First-principles data

GaCuV2 [P4/mmm]; DFT (r2SCAN) (remark: With all its spins parallel, the crystal lies 128 meV per spin above this order in r2SCAN, which is far less than in the model. So its spins don't follow the model, and none of these values can be relied on); mean spins with what they induce (V): 1.58 μB
TlGdSeS [R3m]; r²SCAN+rVV10; mean spins with what they induce (Gd): 7 μB
Nb2EuO6 [Pnma]; r²SCAN+U; mean spins with what they induce (Eu): 6.99 μB
Ba3Tc2O9 [R-3m]; DFT (r2SCAN); mean spins with what they induce (Tc): 1 μB
MnYSrS4 [P-1]; DFT (r2SCAN); mean spins with what they induce (Mn): 3.95 μB
FeCs2Se2 [Ibam]; r²SCAN+rVV10; mean spins with what they induce (Fe): 4 μB
Re3CoLa5O16 [P-1]; DFT (r2SCAN); mean spins with what they induce (Co): 2.84 μB
TaMnLi4O6 [C2]; r²SCAN+U; mean spins with what they induce (Mn): 4 μB